DFT results

| Compound | Symmetry | System | Functional | E_vac − E_VBM [eV] |
|---|---|---|---|---|
| Sr2ScSbO6 (001) | P21/c | Sr2O2-terminated, with 2 O beneath, from the bulk band edges | DFT-HSE06 | 5.16 |
| PbIn2S4 (101) | Pnma | S-terminated, with InS, S and PbS beneath, from the bulk band edges | DFT-HSE06 | 6.85 |
| 2H-AgGaO2 | P63/mmc | (21-30) surface, ending in AgO2 over 2 Ga, from the bulk band edges | DFT-HSE06 | 6.04 |
| La2BiCuS5 (101) | Pnma | LaS-terminated, with Bi beneath, from the bulk band edges | DFT-r2SCAN | 5.18 |
| C12H12Br2N2Zn | P-1 | (01-1) surface, ending in H (out of CH3) over CH (out of ZnCH2), half a plane of C, N, 2 H (out of 3 H) and CH, from the bulk band edges | DFT-HSE06 | 6.76 |
| Sr4Hf3SnO12 | P-1 | (100) surface, ending in 2 O over O and Sr2Hf2, from the bulk band edges | DFT-HSE06 | 7.12 |
| Ca2MgCrN4 (110) | Pmn21 | Mg-terminated, with CaN beneath, from the bulk band edges | DFT-HSE06 | 3.05 |
| Na2OsO4 | P-62m | (21-30) surface, ending in O over Na (out of NaOs), O, O (out of NaO2), NaOs and O, from the bulk band edges | DFT-HSE06 | 5.93 |
| Ca5Sn2As6 (100) | Pbam | terminated by half a layer of Ca, with As beneath, from the bulk band edges | DFT-HSE06 | 3.35 |
| GdNbO4 (110) | C2/c | GdO-terminated, with O beneath, from the bulk band edges | DFT-HSE06 | 6.25 |
| La7GdO12 (101) | I212121 | LaO2-terminated, with La3O3 beneath, from the bulk band edges | DFT-r2SCAN | 4.46 |
| beta-TeO2 | Pbca | (001) surface, ending in Te over 2 O, from the bulk band edges | DFT-HSE06 | 5.79 |